With transition-state theory on HSE06-D3(BJ)//r2SCAN+rVV10 (no better than guessing on published processes), we obtain for the initial uptake of bis(ethylcyclopentadienyl)ruthenium after the inhibitor acetic acid (100 Pa; a full layer wherever it stays) on Cu$_{2}$O(100) (native Cu oxide model, 5.6 bridging OH/nm²) vs. methylated a-SiO$_{2}$ (SiOCH model, 2.8 Si-CH$_{3}$/nm² and 1.4 OH/nm²) (partial pressure of the precursor: 10 Pa) (remark: r2SCAN+rVV10 missed its lab check on sticking probabilities; first steps on ideal surfaces, not a film's selectivity; one patch of a glass that a learned potential made; the limits are for a further step that takes 1 s or no time; the slab may have a lower form; this approach missed its lab check on selectivity; uptake on oxidised Cu is rough) a lower limit of log10 of the uptake rate on oxidised Cu over that on SiOCH (150 °C) of -19.4, a lower limit of log10 of the uptake rate on oxidised Cu over that on SiOCH (250 °C) of -19.1, a lower limit of log10 of the uptake rate on oxidised Cu over that on SiOCH (350 °C) of -18.7, a upper limit of log10 of the uptake rate on oxidised Cu over that on SiOCH (150 °C) of -12.1, a upper limit of log10 of the uptake rate on oxidised Cu over that on SiOCH (250 °C) of -10.7 and a upper limit of log10 of the uptake rate on oxidised Cu over that on SiOCH (350 °C) of -9.4.